Calculated properties

Task: estimate the ωB97M-V/SMD//B3LYP-D4 result for the aqueous oxidation of the Si-Ge bond of SiHF2-GeH3 (a cluster model of SiGe) by H2O2 (3 further explicit waters, etchant at 1 mol/L, multistep oxidation) (remark: this method missed its lab check).
Answer: Gibbs energy of the reactant complex relative to the separated reactants (25 °C) 26.3 kJ/mol, Gibbs energy of the first transition state relative to the separated reactants (Si-O forms and H transfer, 25 °C) 32.6 kJ/mol, Gibbs energy of the intermediate relative to the separated reactants (adduct, 25 °C) 31.5 kJ/mol, Gibbs energy of the second transition state relative to the separated reactants (Ge-O forms, Si-Ge breaks, O-O breaks and H transfer, 25 °C) 62.1 kJ/mol and Gibbs energy of the product complex relative to the separated reactants (25 °C) -451.5 kJ/mol

Q: What does DD-RSH-CAM give for P on S's site in zinc-blende CdS (space group F-43m) (remark: a charge may not be stable; this method missed its lab check)?
A: The highest stable charge is 3 e.

Q: What does r2SCAN with HSE06 band edges give for a B substitutional on Al in wurtzite AlN (chemical potentials referenced to the elemental phases) (remark: not checked against measurements)?
A: The formation energy with Fermi level in mid gap is 2.56 eV and the most stable charge with Fermi level in mid gap is 0.00 e.

Q: What does PBEsol ΔSCF on r2SCAN+rVV10 geometries give for an O atom (bonded to O, and to Ti of the surface; accepting an H bond from O; one of 2 alike) of intact adsorbed O3 on TiN(111) with a mixed O/OH termination (O:OH = 2:1) filling all sites of the next N layer (1.08 nm⁻² coverage) (remark: its lab check passed, but had no case like this; an idealized termination; at best metastable, as a reacted form is lower; a bond of the surface opens)?
A: The core-level O 1s binding energy (from the Fermi level, calibrated to one measured line) is 531.37 eV.